DFT results

According to LDA, As substituting for S (next to 3 Sn) in ZrSnS2Se2 (P3m1) (1 in 8) (remark: doubtful: it includes the strain energy of another functional's geometry) has a substitution energy of 1.83 eV.

At the rev-vdW-DF2 level, Sb substituting for Te in cinnabar-type CdTe (P3121) (1 in 12) (remark: doubtful: it includes the strain energy of another functional's geometry) shows a substitution energy of 1.27 eV.

According to PET-MAD-S 1.6 (machine-learned potential), substitutional vanadium on the tungsten site in WMo3N4 (P-3m1, No. 164) (site fraction 1/4) has a substitution energy of -2.17 eV.

At the PBEsol level, substitutional carbon on the boron site (CB) in CrB-type NbB (Cmcm, No. 63) (site fraction 1/14) shows a substitution energy of 1.51 eV.

According to PBEsol, substitutional lead on the aluminum site (PbAl) in LaAlO3 (I4/mcm, No. 140) (site fraction 1/8) has a substitution energy of 9.56 eV.

According to SevenNet-0 (machine-learned potential), substitutional gallium on the zinc site (GaZn) (6-fold site) in Zn2SnSiO6 (R3, No. 146) (site fraction 1/8) has a substitution energy of -0.12 eV.

At the r2SCAN+SOC level, substitutional hafnium on the titanium site (HfTi) (14-fold site) in Ti5Nb (P6/mmm, No. 191) (site fraction 1/30) (remark: doubtful: it includes the strain energy of another functional's geometry) shows a substitution energy of 0.06 eV.

At the LDA level, substitutional indium on the molybdenum site (InMo) in WMoS4 (P-6m2, No. 187) (site fraction 1/4) (remark: doubtful: it includes the strain energy of another functional's geometry) shows a substitution energy of 5.85 eV.

At the MACE-MPA-0 (machine-learned potential) level, substitutional zinc on the aluminum site (ZnAl) (site 3 of 4) in GaAl2N3 (P3m1, No. 156) (site fraction 1/16) shows a substitution energy of 3.31 eV.

At the LAK level, substitutional bismuth on the silicon site (BiSi) (site 2 of 2) in SnSi2Ge3 (P3m1, No. 156) (site fraction 1/8) shows a substitution energy of 1.05 eV.

According to MACE-MPA-0 (machine-learned potential), substitutional zirconium on the yttrium site (ZrY) (site 2 of 2) in LaY2ScO6 (R3, No. 146) (site fraction 1/6) has a substitution energy of 0.47 eV.

According to r2SCAN+D3(BJ)-ATM, substitutional vanadium on the tantalum site (site 3 of 3) in TaNbO5 (P1, No. 1) (site fraction 1/6) (remark: doubtful: it includes the strain energy of another functional's geometry) has a substitution energy of 1.91 eV.

At the r2SCAN+rVV10 level, substitutional cadmium on the lithium site (CdLi) (9-fold site) in α-Li3Sb (site fraction 1/18) shows a substitution energy of 1.52 eV.

At the r2SCAN level, substitutional hafnium on the zirconium site (Hf_Zr) in C15 ZrV2 (site fraction 1/8) (remark: doubtful: it includes the strain energy of another functional's geometry) shows a substitution energy of -0.09 eV.

At the MACE-MPA-0 (machine-learned potential) level, substitutional antimony on the molybdenum site (SbMo) in W3MoS8 (Imm2, No. 44) (site fraction 1/4) (remark: doubtful: it includes the strain energy of another functional's geometry) shows a substitution energy of 5.24 eV.

At the LDA level, substitutional germanium on the antimony site (GeSb) (site 1 of 2) in Ga3AsSb2 (P3m1, No. 156) (in-plane biaxial strain of +3%, (0001) orientation (pseudocubic {111}), 1-in-8 substitution) shows a substitution energy of 0.58 eV.

According to PBEsol, substitutional antimony on the tin site (SbSn) in GeSiCSn (P3m1, No. 156) (site fraction 1/9) has a substitution energy of 1.21 eV.

At the r2SCAN+D3(BJ) level, substitutional tungsten on the niobium site (WNb) in Hf5NbC6 (P-3m1, No. 164) (site fraction 1/4) shows a substitution energy of 1.56 eV.

At the r2SCAN level, In substituting for W (site 1 of 2) in MoWN2 (P3m1) (1 in 8) (remark: doubtful: it includes the strain energy of another functional's geometry) shows a substitution energy of 3.20 eV.

According to PBE, iodine on a lattice site (ITe) in Te-I (site fraction 1/27) has a substitution energy of 0.21 eV.

According to RPBE+D3, substitutional tin on the boron site (SnB) in In2BAs3 (P3m1, No. 156) (+3% biaxial strain in the (0001) plane (indexed on the ordered cell), 1 in 4) (remark: doubtful: it includes the strain energy of another functional's geometry) has a substitution energy of -2.76 eV.

According to PET-MAD-S 1.6 (machine-learned potential), substitutional tellurium on the phosphorus site (TeP) in MoP (P3m1, No. 156) (-0.8% biaxial strain in the (0001) plane, 1/18 doping) has a substitution energy of 3.27 eV.

At the PBE level, substitutional indium on the germanium site (InGe) in antifluorite Mg2Ge (Fm-3m, No. 225) (site fraction 1/16) (remark: doubtful: the cell isn't fully relaxed) shows a substitution energy of 0.97 eV.

According to PBE+D3(BJ), substitutional bismuth on the selenium site (BiSe) in TaSe2 (P63/mmc, No. 194) (site fraction 1/16) has a substitution energy of 1.84 eV.

According to PBE, In substituting for Si in Sn3SiGe4 (P3m1) (1 in 4) (remark: doubtful: it includes the strain energy of another functional's geometry) has a substitution energy of -0.12 eV.

According to PET-OMat-S (machine-learned potential), substitutional tellurium on the phosphorus site (TeP) in Al3PAs2 (Imm2, No. 44) (site fraction 1/5) has a substitution energy of 0.92 eV.

According to r2SCAN, substitutional platinum on the ruthenium site (PtRu) in RuNiGe2 (Pmn21, No. 31) (site fraction 1/8) has a substitution energy of 0.01 eV.

According to PBEsol, substitutional magnesium on the scandium site (MgSc) (site 2 of 2) in Sc2Au2SnGe (P-4m2, No. 115) (site fraction 1/8) has a substitution energy of 1.33 eV.

According to TPSS, substitutional indium on the zinc site (InZn) (next to 4 Se) in MgZn3S2Se2 (P3m1, No. 156) (site fraction 1/12) (remark: doubtful: it includes the strain energy of another functional's geometry) has a substitution energy of 1.53 eV.

At the PET-MAD-S 1.6 (machine-learned potential) level, substitutional copper on the zinc site (CuZn) in Ti2PdZn (P4mm, No. 99) (site fraction 1/8) shows a substitution energy of 0.20 eV.

According to PBEsol, substitutional sulfur on the antimony site (SSb) in InAlNSb (R3m, No. 160) (site fraction 1/7) has a substitution energy of -2.04 eV.

According to r2SCAN+D4, substitutional arsenic on the selenium site (AsSe) in Mg2SSe (P-4m2, No. 115) (site fraction 1/8) (remark: doubtful: it includes the strain energy of another functional's geometry) has a substitution energy of 3.29 eV.